As6B5In in Cm by DFT (PBEsol) (remark: doubtful) => density ρ 5.478 g cm⁻³
ordered WS1.5Se0.5 in P-6m2, P-6m2 ordered phase, 20% dissimilar pairs by PBE+D3(BJ) => density ρ 8.349 g cm⁻³, mean nearest-neighbor separation 2.430 angstrom, cell length a 3.184 angstrom, c 24.59 angstrom
LuO6Pb2Sb in P4/mmm by r2SCAN meta-GGA => density ρ 9.377 g cm⁻³, mean nearest-neighbor separation 2.174 angstrom, cell length a 4.177 angstrom, c 8.191 angstrom, average nearest-neighbor distance at the 2-coordinate Sb site 1.904 angstrom
NbSTe in R3m by r2SCAN meta-GGA => density ρ 5.777 g cm⁻³, mean nearest-neighbor separation 2.589 angstrom, cell length a 3.535 angstrom, c 20.12 angstrom, average nearest-neighbor distance at the 3-coordinate Nb site 2.476 angstrom